Calculated properties

At the r²SCAN+rVV10 level, the 8-formula-unit anatase TiO2 cell containing 2 Al_Ti and 1 oxygen vacancy (V_O) (one quasi-random cell, stress-free, space group P-1) (remark: not checked against measurements; the anatase cell is partly reconstructed) shows a min. lattice const. of 3.404 Å, an intermediate lattice parameter of 3.623 Å, a longest cell parameter of 10.293 Å, a V/Z of 30.90 Å^3 and a maximum displacement d_max from ideal sites of 1.28 Å.